Calculated properties

| crystal | symmetry | functional | θD from elastic constants [K] |
|---|---|---|---|
| AlTa2W5 | Pm | r2SCAN | 332.7 |